Computed values

| Formula | System | Theory | Remark | Result |
|---|---|---|---|---|
| a shorted capacitor of polar (Pca21) HfO2 (001) between Ti-ended TiN(111) electrodes | 8 cation planes thick, rock-salt TiN strained to fit the film, abrupt single-domain model, polarization counted from cubic fluorite, with 1/2 O removed and 1/2 F added for each outermost cation at its top interface, polarized toward the top interface, planes counted from the interface that the polarization points away from | r2SCAN+rVV10 | not checked against measurements | DOS at the Fermi level in cation layer 7 0.053 per eV per cation; DOS at the Fermi level in cation layer 8 0.27 per eV per cation |
| elementary step SiCl₄* → SiCl₃* + Cl* on the Co/Si-terminated CoSi(100) surface precovered by 0.6 iPr-dad nm⁻² | 1.56 nm² cell, iPr-dad: 1,4-diisopropyl-1,4-diazabutadiene | r2SCAN+rVV10//rev-vdW-DF2 | the same calculation in rev-vdW-DF2 missed its lab check on clean surfaces' barriers; DFT didn't follow the whole path; the slab's lower magnetic state isn't used | transition-state energy relative to the adsorbed reactant 0.32 eV |